DFT results

r²SCAN predicts that Ti4NiAl [No. 97] has a density of states within about 0.2 eV of the Fermi level of 1.343 states/eV per atom, a Drude plasma energy (mean over directions) of 2.407 eV, a Drude plasma energy (in the basal plane) of 1.913 eV, a Drude plasma energy (along c) of 3.171 eV, a resistivity times mean free path, ρλ (mean over directions) of 15.10 10⁻¹⁶ Ω m² and a resistivity times mean free path, ρλ (in the basal plane) of 20.56 10⁻¹⁶ Ω m².
LDA gives MgHg3Se3Te [No. 25] a formation energy of -0.40 eV/atom.
GGA-PBEsol predicts that Zn4TaNbN6 [No. 8] has a longitudinal speed of sound in a polycrystal of 5.755 km/s, a transverse speed of sound in a polycrystal of 2.811 km/s and an elastic Debye temperature of 406.0 K.
r²SCAN predicts that GePb2C2Sn [No. 156] has a formation energy of 0.95 eV/atom.
HSE06 gives WRu4Al3 [No. 139] a lowest optical phonon at the zone centre (negative if imaginary) of 145.4 cm⁻¹.
vdW-DF-C09 gives Ba2SrCaS4 [No. 65] (remark: doubtful) a hole mass (harmonic mean over directions) of 0.494 m_e.
r2SCAN+rVV10 predicts that CuAgWS4 [No. 23] has a mean electron effective mass of 1.47 m_e.
HSE06 gives In2GaN3 [No. 164] (at 15 GPa) a calculated smallest direct gap of 2.313 eV.